PBE+D3(BJ) gives a 2D slab of HfPtSSe3 (space group Pm, no. 6) (1-layer) a cleavage energy E_cl of 0.50 J m-2.
CHGNet 0.3.0+D3(BJ) (machine-learned potential) gives a 2D slab of Ga2TeSe (space group R3m, no. 160) (3L) a cleavage energy E_cl of 0.42 J m-2.
DFT-LDA gives a 2D slab of TaSTe (space group R3m, no. 160) (1-layer) a cleavage energy E_cl of 0.28 J m-2.
DFT-LDA gives a 2D slab of GeIn2Te4 (space group R-3m, no. 166) (1-layer) a cleavage energy E_cl of 0.22 J m-2.
PBE+D3(BJ) gives a sheet of InS (space group P63/mmc) (4 layers) a cleavage energy E_cl of 0.29 J m-2.
SevenNet-l3i5+D3(BJ) (machine-learned potential) gives a sheet of 4H-SnS2 (space group P63mc) (1 layer) a cleavage energy E_cl of 0.33 J m-2.
rev-vdW-DF2 predicts that a sheet of Ge2BiSb3Te8 (space group Cm) (2 layers) has a cleavage energy E_cl of 0.38 J m-2.
r2SCAN+D3(BJ) predicts that a 2D slab of BiSbSeTe2 (space group P21/m, no. 11) (1-layer) has a cleavage energy E_cl of 0.31 J m-2.
rev-vdW-DF2 predicts that a 2D slab of orthorhombic GeSe (2L) (remark: doubtful) has a cleavage energy E_cl of 0.48 J m-2.
PBE+D3(BJ) predicts that a 2D slab of ZrTi3N4Cl4 (space group Cmm2, no. 35) (2L) has a cleavage energy E_cl of 0.28 J m-2.
rev-vdW-DF2 gives a 2D slab of C (space group R-3m, no. 166) (2L) (remark: doubtful: the cells may differ in a second way, such as a distortion that only some of them made, so their differences needn't come from the stated change) a cleavage energy E_cl of 0.38 J m-2.
MACE-MPA-0+D3(BJ) (machine-learned potential) predicts that a sheet of In2TeSe (space group Cm) (2 layers) has a cleavage energy E_cl of 0.30 J m-2.